DFT results

Cu2 Ga1 In1 Se2 Te2 in C2, n-type conduction
functional: r2SCAN+SOC
remark: The undoped crystal's own electrons and holes change the coefficient by 10 μV/K or more up to 10¹⁸ per cm³ at 600 K and up to 10¹⁹ at 900 K, and the second set's often at heavier doping and lower temperature too. Those values hang on the gap, and on giving electrons and holes the same relaxation time. r2SCAN usually makes a gap too narrow. HSE06 gives these bands a gap of 0.84 eV
Seebeck coefficient at 900 K (doping 1e+18 per cm³): -147 μV/K
Seebeck coefficient at 900 K (doping 1e+19 per cm³): -164 μV/K
Seebeck coefficient at 900 K (doping 1e+20 per cm³): -120 μV/K

Mo2 O11 Sb2 in R-3m, p-type carriers
functional: HSE06+SOC
Seebeck coefficient at 900 K (doping 1e+18 per cm³): 846 μV/K
Seebeck coefficient at 900 K (doping 1e+19 per cm³): 648 μV/K
Seebeck coefficient at 900 K (doping 1e+20 per cm³): 450 μV/K
Seebeck coefficient at 900 K (doping 1e+21 per cm³): 251 μV/K

MgNb2O6 in C2/m, holes
functional: HSE06+SOC
Seebeck coefficient at 900 K (doping 1e+18 per cm³): 870 μV/K
Seebeck coefficient at 900 K (doping 1e+19 per cm³): 671 μV/K
Seebeck coefficient at 900 K (doping 1e+20 per cm³): 473 μV/K
Seebeck coefficient at 900 K (doping 1e+21 per cm³): 277 μV/K

Ba2 O8 Si3 in P2_1, n-type conduction
functional: r2SCAN+SOC
Seebeck coefficient at 900 K (doping 1e+18 per cm³): -536 μV/K
Seebeck coefficient at 900 K (doping 1e+19 per cm³): -339 μV/K
Seebeck coefficient at 900 K (doping 1e+20 per cm³): -151 μV/K

Cu2 Mg1 S1 Si1 Te3 in Cm, n-type conduction
functional: r2SCAN+SOC
Seebeck coefficient at 900 K (doping 1e+18 per cm³): -610 μV/K
Seebeck coefficient at 900 K (doping 1e+19 per cm³): -423 μV/K
Seebeck coefficient at 900 K (doping 1e+20 per cm³): -243 μV/K
Seebeck coefficient at 900 K (doping 1e+21 per cm³): -120 μV/K

B1 In2 O12 P3 in P6_3/m, p-type carriers
functional: r2SCAN+SOC
remark: The holes are so heavy that they may hop rather than move in bands, which the calculation assumes
Seebeck coefficient at 900 K (doping 1e+18 per cm³): 878 μV/K
Seebeck coefficient at 900 K (doping 1e+19 per cm³): 680 μV/K
Seebeck coefficient at 900 K (doping 1e+20 per cm³): 482 μV/K
Seebeck coefficient at 900 K (doping 1e+21 per cm³): 284 μV/K

As4 Pd4 Zr3 in Pm, n-type conduction
functional: r2SCAN+SOC
remark: The undoped crystal's own electrons and holes change the coefficient by 10 μV/K or more up to 10²¹ per cm³ at 300 K, up to 10²¹ at 600 K and up to 10²¹ at 900 K, and the second set's often at heavier doping and lower temperature too. Those values, of which some even have their sign reversed, hang on the overlap, and on giving electrons and holes the same relaxation time. r2SCAN can close a real gap. HSE06 gives these bands no gap
Seebeck coefficient at 900 K (doping 1e+18 per cm³): 6 μV/K
Seebeck coefficient at 900 K (doping 1e+19 per cm³): 5 μV/K
Seebeck coefficient at 900 K (doping 1e+20 per cm³): 1 μV/K
Seebeck coefficient at 900 K (doping 1e+21 per cm³): -28 μV/K

Bi4 O4 Se3 in Amm2, n-type conduction
functional: r2SCAN+SOC
remark: The undoped crystal's own electrons and holes change the coefficient by 10 μV/K or more up to 10¹⁹ per cm³ at 600 K and up to 10²⁰ at 900 K, and the second set's often at heavier doping and lower temperature too. Those values, of which some even have their sign reversed, hang on the gap, and on giving electrons and holes the same relaxation time. r2SCAN usually makes a gap too narrow. HSE06 gives these bands a gap of 0.71 eV
Seebeck coefficient at 900 K (doping 1e+18 per cm³): 74 μV/K
Seebeck coefficient at 900 K (doping 1e+19 per cm³): -44 μV/K
Seebeck coefficient at 900 K (doping 1e+20 per cm³): -234 μV/K
Seebeck coefficient at 900 K (doping 1e+21 per cm³): -98 μV/K

Y3NbO7 in C2221, electrons
functional: r2SCAN+SOC
Seebeck coefficient at 900 K (doping 1e+18 per cm³): -750 μV/K
Seebeck coefficient at 900 K (doping 1e+19 per cm³): -552 μV/K
Seebeck coefficient at 900 K (doping 1e+20 per cm³): -355 μV/K
Seebeck coefficient at 900 K (doping 1e+21 per cm³): -167 μV/K

Ba2 In1 O6 Sb1 in Fm-3m, p-type carriers
functional: r2SCAN+SOC
Seebeck coefficient at 900 K (doping 1e+18 per cm³): 842 μV/K
Seebeck coefficient at 900 K (doping 1e+19 per cm³): 644 μV/K
Seebeck coefficient at 900 K (doping 1e+20 per cm³): 445 μV/K
Seebeck coefficient at 900 K (doping 1e+21 per cm³): 247 μV/K

Ba2 Ge1 Se4 in P2_1/m, p-type carriers
functional: r2SCAN+SOC
Seebeck coefficient at 900 K (doping 1e+18 per cm³): 657 μV/K
Seebeck coefficient at 900 K (doping 1e+19 per cm³): 459 μV/K
Seebeck coefficient at 900 K (doping 1e+20 per cm³): 264 μV/K
Seebeck coefficient at 900 K (doping 1e+21 per cm³): 95 μV/K

Bi2 O6 W1 in Aea2, p-type carriers
functional: r2SCAN+SOC
Seebeck coefficient at 900 K (doping 1e+18 per cm³): 814 μV/K
Seebeck coefficient at 900 K (doping 1e+19 per cm³): 616 μV/K
Seebeck coefficient at 900 K (doping 1e+20 per cm³): 418 μV/K
Seebeck coefficient at 900 K (doping 1e+21 per cm³): 224 μV/K